Calculated properties

Calculations on Cs2Co3F8 in No. 12 with r²SCAN+U yield a field gradient Vzz (Cs) of -16.1 ×10²¹ V/m², a field gradient's asymmetry (Cs) of 0.39, a quadrupole coupling size (Cs) of 1.33 MHz and a highest NQR line (Cs) of 0.281 MHz.